Calculated properties

bare W(110) surface, reaction [C4H9S]* + Ta(NMe2)5 → NMe2* + [C4H9S]Ta(NMe2)4 (Ta(NMe2)5 = pentakis(dimethylamido)tantalum) at a full inhibitor layer of butanethiol (bound by BuSH → C4H9S* + ½ H2; 6.1 per nm²), less one molecule per cell,, 10 Pa gas pressure, 1.48 nm² cell; transition-state theory on r2SCAN+rVV10 (remark: not checked against measurements; an inhibitor lifts off the surface, over an unknown barrier; from a constrained structure, not a true saddle; the final products' energy is unknown; the reference layer relaxed to a lower form; with estimated vibrations); log10 of the site-normalised net rate (s⁻¹) at 150 °C, parallel reactions not considered: -99.9; log10 of the site-normalised net rate (s⁻¹) at 250 °C, parallel reactions not considered: -82.0; log10 of the site-normalised net rate (s⁻¹) at 350 °C, parallel reactions not considered: -69.8
a-HfO₂ with an OH site density of 6.7 sites/nm², reaction [C5H7O2]* + HfCpCl3 → Cl* + [C5H7O2]Hf(C5H5)Cl2* (HfCpCl3 = trichloro(cyclopentadienyl)hafnium) at a full inhibitor layer of acetylacetone (enol) (bound by Hacac + OH* → C5H7O2* + H2O; 3.3 per nm²), less one molecule per cell,, 10 Pa gas pressure, 1.19 nm² cell; transition-state theory on rev-vdW-DF2//r2SCAN+rVV10 (remark: not checked against measurements; a higher saddle may lie on the way; an unconfirmed saddle; in the adsorbed product the ligand only bridges to the surface; one patch of a glass that a learned potential made; the product can fall back, so it assumes a further step that takes 1 s; with estimated vibrations); log10 of the site-normalised net rate (s⁻¹) at 150 °C, parallel reactions not considered: -11.2; log10 of the site-normalised net rate (s⁻¹) at 250 °C, parallel reactions not considered: -11.9; log10 of the site-normalised net rate (s⁻¹) at 350 °C, parallel reactions not considered: -12.4
(0001)-oriented wurtzite ZnO with a hydroxyl-terminated surface carrying 5.6 bridged OH groups/nm², reaction MoO2Cl2 → MoO2Cl* + Cl* at a full inhibitor layer of (dimethylamino)trimethylsilane (bound by SiMe3(NMe2) + H* → SiC3H9* + C2H7N; 2.8 per nm²), 10 Pa gas pressure, 1.44 nm² cell; transition-state theory on HSE06-D3(BJ)//r2SCAN+rVV10 (remark: not checked against measurements; a product has no bond to the surface, and might desorb; a surface atom is drawn up, over an unknown barrier; from a constrained structure, not a true saddle; the polar slab has an unscreened field; the product can fall back, so it assumes a further step that takes 1 s; the top may be a constrained point on the way into the layer; with estimated vibrations); log10 of the site-normalised net rate (s⁻¹) at 250 °C, parallel reactions not considered: -5.2; log10 of the site-normalised net rate (s⁻¹) at 400 °C, parallel reactions not considered: -7.1; log10 of the site-normalised net rate (s⁻¹) at 550 °C, parallel reactions not considered: -8.3
clean TiN(100) surface, reaction Mo(MeCp)(CO)2(NO) → O* + C8H7MoNO2* (Mo(MeCp)(CO)2(NO) = dicarbonyl(methylcyclopentadienyl)(nitrosyl)molybdenum) at a full inhibitor layer of aniline (bound by aniline → C6H6N* + ½ H2; 4.5 per nm²), 10 Pa gas pressure, 1.78 nm² cell; transition-state theory on optB88-vdW//r2SCAN+rVV10 (remark: not checked against measurements; from a constrained structure, not a true saddle; its electronic state is in doubt; the final products' energy is unknown; with estimated vibrations); log10 of the site-normalised net rate (s⁻¹) at 150 °C, parallel reactions not considered: -39.3; log10 of the site-normalised net rate (s⁻¹) at 250 °C, parallel reactions not considered: -32.5; log10 of the site-normalised net rate (s⁻¹) at 350 °C, parallel reactions not considered: -27.8